orthorhombic titanium zirconium niobium oxide (TiZr2NbO8) in #47; MACE-MPA-0 (machine-learned potential); elastic Debye temperature 587.7 K
tetragonal ordered Sc0.5In0.5N in #123; DFT (r2SCAN); elastic Debye temperature 636.6 K
Ni3AgAl6 in P-3m1; MACE-MPA-0 (machine-learned potential); elastic Debye temperature 504.5 K
monoclinic ordered Al0.25In0.25Ga0.5Sb in #6; DFT (PBE) (remark: doubtful); elastic Debye temperature 225.7 K
Cd2Sn3O8 in C2/m; DFT (PBE); elastic Debye temperature 323.9 K
tetragonal ordered Hf0.5Zr0.5Si0.5Ge0.5O4 in #119; MACE-MPA-0 (machine-learned potential); elastic Debye temperature 560.5 K
cubic ordered Zn0.25Cd0.75Te in #215; PET-OMat-S (machine-learned potential); elastic Debye temperature 169.5 K
orthorhombic ordered In0.4Ga0.6Sb in #44; MACE-MPA-0 (machine-learned potential); elastic Debye temperature 211.4 K